Calculated properties

With r²SCAN, we obtain for TiPdAu4 in #11 a states at the Fermi level of 0.51 per eV per atom.
Calculations on GaAl2 in #70 with r²SCAN yield a states at the Fermi level of 0.35 per eV per atom.
Calculations on CrNiRuRh in #47 with r²SCAN yield a states at the Fermi level of 0.84 per eV per atom.
Calculations on YAgZn in #194 with r²SCAN yield a states at the Fermi level of 0.76 per eV per atom.
Calculations on Sc8Ni2Zn in #12 with r²SCAN yield a states at the Fermi level of 0.84 per eV per atom.
Calculations on ScMgAl2 in #123 with r²SCAN yield a states at the Fermi level of 0.30 per eV per atom.
Calculations on Y4Mg3Ni2 in P2/m with r²SCAN yield a states at the Fermi level of 0.70 per eV per atom.
With r²SCAN, we obtain for Tm2Pt in Pnma a states at the Fermi level of 0.81 per eV per atom.
With r²SCAN, we obtain for CeCuCd in #189 a states at the Fermi level of 0.94 per eV per atom.
Calculations on MoZn6 in #225 with r²SCAN yield a states at the Fermi level of 0.40 per eV per atom.
With r²SCAN, we obtain for ZrTaGa in #46 a states at the Fermi level of 0.41 per eV per atom.
Calculations on NiRhB in #12 with r²SCAN yield a states at the Fermi level of 0.58 per eV per atom.
With r2SCAN+rVV10, we obtain for AgBiAuTe3 in P21/m a states at the Fermi level of 0.43 per eV per atom.
Calculations on Hf4In3 in #191 with r²SCAN yield a states at the Fermi level of 0.28 per eV per atom.
With r²SCAN, we obtain for Ni3RuAl4 in P4/mmm a states at the Fermi level of 0.41 per eV per atom.
With r²SCAN, we obtain for Sr3YAl8 in #160 a states at the Fermi level of 0.41 per eV per atom.